According to HSE06, Nb3W (space group Pm-3n) has a density of states within about 0.4 eV of the Fermi level of 0.952 states/eV per atom.
At the HSE06 level, the Sr-Ag-Al-Ga compound Sr2Ag6Al3Ga (space group P-6m2) (remark: doubtful) shows a density of states within about 0.4 eV of the Fermi level of 0.366 states/eV per atom.
At the vdW-DF-cx level, the Ti-Ru-Al compound Ti3RuAl2 (space group P4/mmm) shows a density of states within about 0.4 eV of the Fermi level of 0.949 states/eV per atom.
According to HISS, niobium tungsten ruthenium silicide (NbWRu6Si4) (space group I4/mmm) (at 4 GPa) has a density of states within about 0.4 eV of the Fermi level of 0.317 states/eV per atom.
At the HSE06 level, the V-Fe-W compound V4FeW3 (space group Im-3m) shows a density of states within about 0.4 eV of the Fermi level of 0.397 states/eV per atom and a highest zone-centre vibration of the computed cell of 331.6 cm⁻¹.
According to rSCAN, Hf2Pd3Pt3 (space group Fmmm) has a density of states within about 0.4 eV of the Fermi level of 0.258 states/eV per atom.
According to WC, HfTiNi2W2 (space group Imm2) has a density of states within about 0.4 eV of the Fermi level of 1.199 states/eV per atom.
According to vdW-DF-cx, CsCl-type NiMn has a density of states within about 0.4 eV of the Fermi level of 0.759 states/eV per atom, a spin polarisation near the Fermi level of -45.88 % and a largest spin moment on one atom of 3.559 μB.
According to HSE06, tungsten aluminum nitride (W5AlN6) (space group P3m1) has a density of states within about 0.4 eV of the Fermi level of 0.441 states/eV per atom.
At the PBEsol level, the Ca-Zn-Ga-Al compound CaZn2GaAl (space group C2) shows a density of states within about 0.4 eV of the Fermi level of 0.343 states/eV per atom.
At the LDA level, V3GaN (space group Cmcm) shows a density of states within about 0.4 eV of the Fermi level of 0.796 states/eV per atom.
At the HSE06 level, Sc3RuAl2 (space group P4/mmm) shows a density of states within about 0.4 eV of the Fermi level of 0.275 states/eV per atom.
At the vdW-DF2 level, yttrium bismuth oxide (Y6BiO12) (space group R-3) (-1.5% biaxial strain in the (11-20) plane) shows a density of states within about 0.4 eV of the Fermi level of 0.564 states/eV per atom.
At the HSE06 level, the Mg-La-Y compound MgLaY (space group I4mm) shows a density of states within about 0.4 eV of the Fermi level of 0.989 states/eV per atom.
According to HSE06, the Sc-Hf-Zr-Ni compound Sc3HfZr2Ni6 (space group C2/m) (remark: doubtful: the cells may differ in a second way, such as a distortion that only some of them made, so their differences needn't come from the stated change) has a density of states within about 0.4 eV of the Fermi level of 0.536 states/eV per atom and a highest zone-centre vibration of the computed cell of 244.0 cm⁻¹.
According to mBEEF, rhodium platinum oxide (RhPtO2) (space group R-3m) has a density of states within about 0.4 eV of the Fermi level of 0.141 states/eV per atom.
At the rev-vdW-DF2 level, Zr3RuPt2 (space group P4/mmm) shows a density of states within about 0.4 eV of the Fermi level of 0.791 states/eV per atom.
According to PBEsol, In4NAs3 (space group Pmm2) has a density of states within about 0.4 eV of the Fermi level of 0.075 states/eV per atom and a highest zone-centre vibration of the computed cell of 470.6 cm⁻¹.
At the optB86b-vdW level, W2Ti2GeSi7 (space group P4mm) shows a density of states within about 0.4 eV of the Fermi level of 0.359 states/eV per atom.
At the optB88-vdW level, copper indium oxide (Cu2InO4) (space group I41/a) shows a density of states within about 0.4 eV of the Fermi level of 0.482 states/eV per atom, a spin polarisation near the Fermi level of 1.92 % and a largest spin moment on one atom of 0.021 μB.
At the r2SCAN+SOC level, the Zn-Pt-Sn compound Zn3PtSn8 (space group Pm-3m) (remark: doubtful) shows a density of states within about 0.4 eV of the Fermi level of 0.468 states/eV per atom.
According to BEEF-vdW, CoNi3Si8 (space group Pm-3m) (-2.25% uniaxial strain along [110]) has a density of states within about 0.4 eV of the Fermi level of 0.196 states/eV per atom, an energy relative to the unstrained cell of 4.233 meV/atom and a uniaxial stress, positive in tension of -4.387 GPa.
At the r2SCAN level, the Cr-Co-Ni compound CrCoNi3 (space group Cm) (remark: doubtful: the cells may be in different spin or electronic states, so their differences needn't come from the stated change) shows a density of states within about 0.4 eV of the Fermi level of 1.121 states/eV per atom, a spin polarisation near the Fermi level of -5.48 %, a highest zone-centre vibration of the computed cell of 278.4 cm⁻¹, a largest spin moment on one atom of 2.102 μB and an energy of mixing from CrCo4 and CrNi4 in the I4/m structure of 1.601 meV/atom.
At the PBEsol level, the Ir-Cu-Pd compound Ir4CuPd5 (space group P2/m) shows a density of states within about 0.4 eV of the Fermi level of 1.093 states/eV per atom, a shear modulus (Hill average) of 112.9 GPa, a Young's modulus (Hill average) of 295.9 GPa, a highest zone-centre vibration of the computed cell of 250.9 cm⁻¹, an energy of mixing from Ir2Pd3 and Ir2Cu3 in the R-3m structure of -18.34 meV/atom and a Poisson's ratio (Hill average) of 0.310.